formula  case  method  remark  result
the reaction Si2Cl6* → SiCl2SiCl3* + Cl* on Si-terminated IrSi(011) (axes b < a < c) precovered with 10.2 P per nm²  1.57 nm² cell  optB88-vdW//rev-vdW-DF2  the same calculation in rev-vdW-DF2 missed its lab check on clean surfaces' barriers; the saddle has no imaginary mode on a rigid slab; DFT didn't follow the whole path  activation energy from the adsorbed reactant 0.67 eV; E<sub>a</sub>,app (from the gas-phase reactant) -0.07 eV
reaction Si(CH3)2(N(CH3)2)* → Si(CH3)(N(CH3)2)* + CH3* on W(110)  -  RPBE//rev-vdW-DF2  -  activation energy from the adsorbed reactant 0.61 eV
Ir–acac bond scission in Ir(acac)(CO)<sub>2</sub>* yielding Ir(CO)<sub>2</sub>* + acac* on Ir(111) precovered by 15.5 Zn per nm²  1.61 nm² cell, acac: acetylacetonate  r2SCAN+rVV10//rev-vdW-DF2  the same calculation in rev-vdW-DF2 missed its lab check on clean surfaces' barriers; DFT didn't follow the whole path  activation energy from the adsorbed reactant 0.52 eV; E<sub>a</sub>,app (from the gas-phase reactant) -0.62 eV
the reaction CH3N* → CH2N* + H* on Al/Cu-terminated η2-CuAl(001) (axes b < c < a)  -  r2SCAN+rVV10//rev-vdW-DF2  the same calculation in rev-vdW-DF2 missed its lab check  activation energy from the adsorbed reactant 0.38 eV
reaction Ru(tmm)* → Ru(CH2C(CH)CH2)* + H* on Al/Ru-terminated RuAl(110)  tmm: trimethylenemethane  r2SCAN+rVV10//rev-vdW-DF2  the same calculation in rev-vdW-DF2 missed its lab check; the slab's lower magnetic state isn't used  activation energy from the adsorbed reactant 0.29 eV
the reaction Mo(cyclo[CCHCHCHCH])(CO)2(NO)* → Mo(CO)2(NO)* + cyclo[CCHCHCHCH]* on Mo(110)  -  rev-vdW-DF2  this method missed its lab check; a ligand is bound by another atom than usual; an adsorbate's ring lies on the surface, and has nearly left its metal; the barrier may be far too high, as the path may not begin at the reactant's lowest pose  activation energy from the adsorbed reactant 1.35 eV
elementary step SiH<sub>2</sub>I<sub>2</sub>* → SiHI<sub>2</sub>* + H* on the Si-terminated (10-12) surface of NbSi<sub>2</sub> at a preadsorbed Si coverage of 13.7 nm⁻²  1.53 nm² surface supercell  optB88-vdW//rev-vdW-DF2  the same calculation in rev-vdW-DF2 missed its lab check on clean surfaces' barriers; the layer has a lower arrangement that the search missed  activation energy from the adsorbed reactant 0.58 eV; reverse activation barrier from the separately adsorbed products 1.51 eV; E<sub>a</sub>,app (from the gas-phase reactant) -0.19 eV
splitting of surface-bound SiBrI<sub>3</sub> into surface-bound SiBrI<sub>2</sub> and one iodine adatom on the molybdenum/silicon-terminated (110) face of tetragonal MoSi<sub>2</sub>  -  RPBE//rev-vdW-DF2  the barrier may be too low, as DFT didn't follow the whole path  activation energy from the adsorbed reactant 0.29 eV; E<sub>a</sub>,app (from the gas-phase reactant) -1.17 eV
the reaction Rh(PF3)* → Rh* + PF3* on Rh(100)  -  rev-vdW-DF2  this method missed its lab check; a ligand is bound by another atom than usual; the saddle is mainly another motion than the bond's breaking  activation energy from the adsorbed reactant 0.02 eV
reaction Pt(CH3)2(cod)* → Pt(CH3)(cod)* + CH3* on Pt(111)  cod: 1,5-cyclooctadiene  rev-vdW-DF2  this method missed its lab check; it probably has a faster way to split  activation energy from the adsorbed reactant 0.60 eV; E<sub>a</sub>,app (from the gas-phase reactant) -1.50 eV
reaction Ni(iPr-dad)2* → Ni(CH3CH(CH3)NCHCHNC(CH3)CH3)(iPr-dad)* + H* on Ni/Si-terminated NiSi(111) precovered with 2.6 Si per nm²  1.54 nm² cell, iPr-dad: 1,4-diisopropyl-1,4-diazabutadiene  optB88-vdW//rev-vdW-DF2  the same calculation in rev-vdW-DF2 missed its lab check on clean surfaces' barriers; DFT didn't follow the whole path  activation energy from the adsorbed reactant 0.59 eV; E<sub>a</sub>,app (from the gas-phase reactant) -1.48 eV
splitting of SiH(CH<sub>3</sub>)<sub>3</sub>* into SiH(CH<sub>3</sub>)<sub>2</sub>* and CH<sub>3</sub>* on the (0001) face of ruthenium with preadsorbed fluorine at 11.8 × 10¹⁴ cm⁻²  1.02 nm² surface supercell  r2SCAN+rVV10//rev-vdW-DF2  the same calculation in rev-vdW-DF2 missed its lab check on clean surfaces' barriers; only an estimate, as no saddle converged  activation energy from the adsorbed reactant 1.68 eV; E<sub>a</sub>,app (from the gas-phase reactant) 0.70 eV
HI* dissociation to H* + I* on I-precovered (6.7 nm⁻²) Si-terminated Mo<sub>3</sub>Si(110)  1.35 nm² surface supercell  r2SCAN+rVV10//rev-vdW-DF2  the same calculation in rev-vdW-DF2 missed its lab check on clean surfaces' barriers  activation energy from the adsorbed reactant 0.52 eV; reverse activation barrier from the separately adsorbed products 0.70 eV
CNH<sub>2</sub>* → CNH* + H* step on a θ-CuAl<sub>2</sub>(101) slab with mixed Al/Cu termination  -  RPBE//rev-vdW-DF2  -  activation energy from the adsorbed reactant 1.04 eV
the reaction Ti(CH3)Cl3* → Ti(CH2)Cl3* + H* on Al-terminated Al3Ti(110) precovered with 3.6 CH3CH(CH2)CH3 per nm²  1.4 nm² cell  optB88-vdW//rev-vdW-DF2  the same calculation in rev-vdW-DF2 missed its lab check on clean surfaces' barriers; a lower path may have been missed  activation energy from the adsorbed reactant 1.52 eV; E<sub>a</sub>,app (from the gas-phase reactant) 0.75 eV
SiF<sub>2</sub>N(CH<sub>3</sub>)<sub>2</sub>* → N(CH<sub>3</sub>)<sub>2</sub>* + SiF<sub>2</sub>* on the Si/Ti-terminated C54-TiSi<sub>2</sub>(131) surface, indexed with a < b < c  -  RPBE//rev-vdW-DF2  -  activation energy from the adsorbed reactant 0.44 eV
HfH(NH<sub>2</sub>)Cl<sub>2</sub>* → Hf(NH<sub>2</sub>)Cl<sub>2</sub>* + H* on Hf/N-terminated HfN(100)  -  rev-vdW-DF2  this method missed its lab check  activation energy from the adsorbed reactant 1.52 eV
AlI<sub>3</sub>* → AlI<sub>2</sub>* + I* on Ta-precovered, Al-terminated Al<sub>3</sub>Ta(110) (17.9 Ta/nm²)  1.4 nm² surface supercell  rev-vdW-DF2  this method missed its lab check on clean surfaces' barriers; an adsorbed state may be short-lived; it may split as it lands; further bonds break past the saddle  activation energy from the adsorbed reactant 0.02 eV
surface decomposition of AlClI<sub>2</sub>* to AlClI* + I* on the Al termination of Ni<sub>2</sub>Al<sub>3</sub>(10-11)  -  rev-vdW-DF2  this method missed its lab check  activation energy from the adsorbed reactant 0.25 eV; E<sub>a</sub>,app (from the gas-phase reactant) -2.60 eV
SiH<sub>3</sub>N(CH<sub>3</sub>)<sub>2</sub>* → SiH<sub>2</sub>N(CH<sub>3</sub>)<sub>2</sub>* + H* on Ni-precovered, Si-terminated NiSi<sub>2</sub>(111) (15.6 Ni/nm²)  1.15 nm² surface supercell  optB88-vdW//rev-vdW-DF2  the same calculation in rev-vdW-DF2 missed its lab check on clean surfaces' barriers  activation energy from the adsorbed reactant 0.60 eV; E<sub>a</sub>,app (from the gas-phase reactant) -1.60 eV
reaction Pt(CH3)3(Cp)* → Pt(cyclo[CCHCHCHCH])(CH3)3* + H* on Si-terminated PtSi(011) (axes b < a < c) precovered with 3.8 CH3 per nm²  1.58 nm² surface supercell  RPBE//rev-vdW-DF2  the reactant is unbound in this method, so this means little  activation energy from the adsorbed reactant 1.25 eV
surface reaction SiHCl<sub>3</sub>* → SiCl<sub>3</sub>* + H* on CoSi (100), Co/Si-terminated, carrying 1.9 Cp per nm² beforehand  1.56 nm² surface supercell  r2SCAN+rVV10//rev-vdW-DF2  the same calculation in rev-vdW-DF2 missed its lab check on clean surfaces' barriers; the slab's lower magnetic state isn't used  activation energy from the adsorbed reactant 0.55 eV
the reaction ScCl3* → ScCl2* + Cl* on Sc/Si-terminated ScSi(010) (axes c < a < b)  -  rev-vdW-DF2  this method missed its lab check  activation energy from the adsorbed reactant 0.79 eV; E<sub>a</sub>,app (from the gas-phase reactant) -3.20 eV
reaction Ni(EtCp)2* → Ni(EtCp)* + (EtCp)* on Al-terminated NiAl(100)  -  optB88-vdW//rev-vdW-DF2  the same calculation in rev-vdW-DF2 missed its lab check; DFT didn't follow the whole path  activation energy from the adsorbed reactant 0.33 eV; E<sub>a</sub>,app (from the gas-phase reactant) -2.07 eV
the reaction ZrBr* → Zr* + Br* on Al-terminated D023-ZrAl3(110)  -  RPBE//rev-vdW-DF2  -  activation energy from the adsorbed reactant 1.19 eV
SiCl<sub>3</sub>F* → SiCl<sub>3</sub>* + F* on Co/Si-terminated CoSi<sub>2</sub>(110)  -  r2SCAN+rVV10//rev-vdW-DF2  the same calculation in rev-vdW-DF2 missed its lab check; the path may rise further; only an estimate, as no saddle converged  activation energy from the adsorbed reactant 0.71 eV; E<sub>a</sub>,app (from the gas-phase reactant) 0.23 eV
surface decomposition of PH<sub>3</sub>* to PH<sub>2</sub>* + H* on the Si termination of Mo<sub>5</sub>Si<sub>3</sub>(110)  -  rev-vdW-DF2  this method missed its lab check  activation energy from the adsorbed reactant 0.03 eV; E<sub>a</sub>,app (from the gas-phase reactant) -1.37 eV
reaction Ni(tmeda)(C2H5)Cl* → Ni(tmeda)(C2H4)Cl* + H* on Ni(111)  tmeda: tetramethylethylenediamine  r2SCAN+rVV10//rev-vdW-DF2  the same calculation in rev-vdW-DF2 missed its lab check  activation energy from the adsorbed reactant 0.62 eV
the reaction SiH3Cl* → SiH2Cl* + H* on Si-terminated tetragonal WSi2(112) precovered with 8.0 Cl per nm²  1.24 nm² cell  optB88-vdW//rev-vdW-DF2  the same calculation in rev-vdW-DF2 missed its lab check on clean surfaces' barriers; the surface itself rearranges; the layer has a lower arrangement that the search missed; the layer rearranges into a higher form than its reference, and a lower one may exist; may include a further rebuilding of the surface  activation energy from the adsorbed reactant 1.42 eV